Calculated properties

Formula	Space group	System	experiment	Functional	Remark	Result
BaTiO3	Amm2	-	-	GLLB-SC	doubtful	directionally averaged hole effective mass (harmonic mean) 1.513 m₀
Pt3PdSi2	Amm2	-	-	WC	-	mean density of states in a window of roughly ±0.4 eV centred on E_F 0.183 states/eV per atom
B1 BaSe	-	-0.75% biaxial strain in the (001) plane	-	PBE	-	E_strain 1.419 meV atom⁻¹; mean in-plane stress σ_∥ (positive = tensile) -0.705 GPa
dhcp Ag	-	-	-	LDA	-	mean density of states in a window of roughly ±0.2 eV centred on E_F 0.273 states/eV per atom; average band velocity magnitude at E_F 13.54 10⁵ m/s
BaSrTi2O6	Fm-3m	-	-	LAK	-	CBM effective mass 0.64 m₀
NbReS2Se2	P-6m2	at 6 GPa	-	PBE+D3(BJ)	doubtful	DOS(E_F) 0.588 states/eV per atom
Na5Cl3Br2	Immm	on the lattice of Ag5Cl3Br2	-	PBEsol	-	nearest-neighbor distance averaged over all atoms 2.730 Å; average of the 6 shortest interatomic distances from the Na site 2.773 Å
ZrO2	Pbcn	-	ZrO2 (phase not stated): band gap = 5.8 eV (indirect)	B3LYP	-	calculated E_g 6.19 eV